Pt (space group I4/mmm, No. 139), neutral Pt vacancy (V_Pt), 27-atom simulation cell, -1% equibiaxial strain parallel to (001) by GGA-PBE → density of states within about 0.4 eV of the Fermi level 1.487 states/eV per atom
Al5Co4Nb3 (space group Pm, No. 6) by r²SCAN → density of states within about 0.4 eV of the Fermi level 0.773 states/eV per atom
GeNiPd (space group P4/nmm, No. 129), neutral Pd on the Ge site (Pd_Ge), 24-site supercell by PW91 (remark: doubtful) → density of states within about 0.4 eV of the Fermi level 0.451 states/eV per atom
Li6PtPb2 (space group P-62m), Ge substituting for Pb, 1 in 6 by GGA-PBE (remark: doubtful) → density of states within about 0.4 eV of the Fermi level 0.258 states/eV per atom
Ge2NbTi (space group Cmmm, No. 65), Ta atom occupying a Ti lattice site (Ta_Ti), 25% Ta doping by GGA-PBEsol → density of states within about 0.4 eV of the Fermi level 0.528 states/eV per atom
CN3Nb2Ta2 (space group P3m1, No. 156) by revTPSS → density of states within about 0.4 eV of the Fermi level 0.327 states/eV per atom
CGeSi5Sn (space group Amm2, No. 38) by GGA-PBE (remark: doubtful: the average over energy may be far from the value at the Fermi level itself, and can even change the other way) → density of states within about 0.4 eV of the Fermi level 0.269 states/eV per atom
RuB2 (space group Pmmn) by r²SCAN+rVV10 → density of states within about 0.4 eV of the Fermi level 0.228 states/eV per atom
Al9Ta2Ti (space group C2/m, No. 12) by GGA-PBE → density of states within about 0.4 eV of the Fermi level 0.260 states/eV per atom
inverse Heusler Mn2CoSi (space group F-43m) by LDA → density of states within about 0.4 eV of the Fermi level 0.783 states/eV per atom, largest spin moment on one atom 2.432 μB
C5MoTa3W (space group Imm2, No. 44) by PW91 → density of states within about 0.4 eV of the Fermi level 0.430 states/eV per atom
MoSSe3Ta (space group P3m1, No. 156), As atom occupying a Se lattice site (As_Se) (site 2 of 3), doped with 8.33% arsenic and biaxially strained by +1% in the (0001) plane by PBE+D3(BJ) → density of states within about 0.4 eV of the Fermi level 0.393 states/eV per atom
RuPd2NiGe2 (space group P-4m2) by r²SCAN (remark: doubtful) → density of states within about 0.4 eV of the Fermi level 0.709 states/eV per atom
Be2GeNbSiY (space group P3m1, No. 156), Sb atom occupying a Si lattice site (Sb_Si), 11.1% Sb doping by GGA-PBE → density of states within about 0.4 eV of the Fermi level 0.260 states/eV per atom
Cu2Sb2Sr (space group P4/nmm, No. 129), Cd atom occupying a Sb lattice site (Cd_Sb) (5-fold site), 12.5% Cd doping by GGA-PBEsol → density of states within about 0.4 eV of the Fermi level 0.292 states/eV per atom
Ge2Pd3PtSi2 (space group Pm, No. 6) by GGA-PBE → density of states within about 0.4 eV of the Fermi level 0.269 states/eV per atom